Calculated properties

- a-InGaO (In:Ga = 1:2), O atom (bonded to 1 In and 2 Ga; 2.95 Å from the defect) at an O vacancy holding one H (charge -1; as H on metal; the missing O was bonded to 3 Ga; nearest metals Ga at 2.0 Å, Ga at 2.0 Å, Ga at 2.6 Å, In at 3.2 Å and Ga at 3.3 Å): DFT-r2SCAN (remark: not checked against measurements; a learned potential made the glass; metals trap two of the electrons, and in HSE06 such forms are almost never as stable as charge +1; without the cell's charged background, about 0.2 eV higher per unit of positive charge; with the core hole its sign may differ) initial-state chemical shift of the O 1s binding energy from its mean in the defect-free film 0.04 eV, initial-state ΔBE(O 1s) vs. the same atom without the defect -0.20 eV
- α-cristobalite SiO2(101) with 4.9 single silanols per nm², reaction O-Zr(NEtMe)3* + H → O-Zr(NEtMe)2(NMeCHMe)* + H2 (hydrogen abstraction by a radical; following O-H* + Zr(NEtMe)4 → O-Zr(NEtMe)3* + HNEtMe; the grafted Zr is bonded to one O and one OH of the surface), 1.63 nm² cell: HSE06-D3(BJ)//r2SCAN+rVV10 (remark: not checked against measurements; no other adsorption site was searched) E(pre-reaction complex) − E(surface) − E(gas-phase reactant) 0.05 eV
- Ru [P63/mmc], Mn-Mn pair (Mn on Ru's site), 96-site supercell, 5.05 Å apart, on lattice sites 5.06 Å apart, sharing 1 host neighbour, antiparallel moments: DFT-r2SCAN (remark: not checked against measurements; the functionals find different magnetic states; this functional magnetizes the host in some of these cells, perhaps spuriously) energy cost of switching to parallel (ferromagnetic) alignment of the moments 0.081 eV
- low-density amorphous InGaZnO4 (5.53 g/cm³), O atom (bonded to 2 Ga and 1 Zn; 3.70 Å from the defect) at two interstitial H from a split H2 (charge 0; as one H on metal and a hydroxyl; the metals nearest to either H are Zn at 1.6 Å, Ga at 2.4 Å, Zn at 2.5 Å, Ga at 2.6 Å and Zn at 2.7 Å): DFT-r2SCAN (remark: such values missed their lab check; a learned potential made the glass) oxygen-17 quadrupolar coupling C_Q -4.25 MHz, asymmetry parameter η of the electric field gradient tensor 0.84